DFT results

| compound | space group | case | functional | remark | result |
|---|---|---|---|---|---|
| Zr2Ta3Ge4 | P21/c | (100) surface, 13.0 Å film | GGA-PBEsol | - | density of states within about 0.2 eV of the Fermi level 0.443 states/eV per atom |
| AgCu5 | Amm2 | (010) surface, 5.3 Å film | HSE | doubtful | density of states within about 0.2 eV of the Fermi level 0.328 states/eV per atom |
| GaPdO2(11-20) surface | R-3m | 4.4 Å thin film | GGA-PBEsol | - | density of states within about 0.2 eV of the Fermi level 0.378 states/eV per atom |
| UAsS(100) surface | P4/nmm | 9.5 Å thin film | rVV10 | doubtful: the cell isn't fully relaxed | density of states within about 0.2 eV of the Fermi level 1.161 states/eV per atom; spin polarisation near the Fermi level 85.59 %; largest spin moment on one atom 2.256 μB |